Calculated properties

ωB97M-V/C-PCM//B3LYP-D4 with no outer waters predicts that the aqueous conversion of [Ti(OH)₄(H₂O)₂] and C₆H₆O into [Ti(C₆H₅O)(OH)₃(H₂O)] with elimination of 2 H₂O (ligand, in any protonation state: phenolate) (remark: not checked against measurements, and ωB97M-V/SMD's mean absolute error on binding constants is 8.1 log units) has a base-10 logarithm of the equilibrium constant at 25 °C of 1.5. r²SCAN-D4/SMD//B3LYP-D4 with 12 explicit outer waters gives the aqueous equilibrium [Ta(HPO4)(OH)3(H2O)2] + H3PO4 ⇌ [Ta(H2PO4)2(OH)3(H2O)] + H2O (ligand, in any protonation state: phosphate) (remark: not checked against measurements, and ωB97M-V/SMD's mean absolute error on binding constants is 1.8 log units) a base-10 logarithm of the equilibrium constant at 25 °C of -3.2. ωB97M-V/SMD//B3LYP-D4 with 12 explicit outer waters gives the aqueous equilibrium [B(OH)3] + H2O2 ⇌ [B(HO2)(OH)2] + H2O (ligand, in any protonation state: peroxide) (remark: not checked against measurements, and ωB97M-V/SMD's mean absolute error on binding constants is 1.8 log units) a base-10 logarithm of the equilibrium constant at 25 °C of 0.2 and a standard reaction Gibbs energy at 25 °C of -1.4 kJ/mol. r²SCAN-D4/SMD//B3LYP-D4 with 12 explicit outer waters predicts that H₄SiO₄ binding to [Ti(H₃SiO₄)(OH)(H₂O)₄]²⁺ in water (giving [Ti(H₃SiO₄)₂(H₂O)₄]²⁺ + H₂O) (ligand, in any protonation state: silicate) (remark: not checked against measurements, and ωB97M-V/SMD's mean absolute error on binding constants is 1.8 log units) has a base-10 logarithm of the equilibrium constant at 25 °C of -3.3.